First-principles data

Compound & Symmetry & Functional & Calculated bandgap [eV] \\
\hline
Pb$_3$GeSi$_{10}$ & R3m, no. 160 & r2SCAN-L & 0.00 \\